Simulation summary

Co2AlTi (#123) | MS2 | calculated band gap: 0.0 eV
Cs2TeN2 (#166) | DFT-r2SCAN | cell parameter a: 6.318 Å | c: 15.73 Å | density ρ: 3.862 g/cm³ | mean nearest-neighbour (NN) spacing: 2.576 Å
GaSc4YN6 (#164) | DFT-PBEsol | single-crystal elastic constant C44: 113.2 GPa | Poisson's ratio from the Hill-averaged bulk and shear moduli: 0.249 | speed of sound (longitudinal, polycrystalline): 8.467 km s⁻¹ | transverse elastic wave velocity in the polycrystal: 4.895 km s⁻¹ | Debye temperature derived from elastic moduli: 718.9 K
Pt5S3Se5Te2 (#156), at 4 GPa | rVV10 | atomic volume: 20 Å3/atom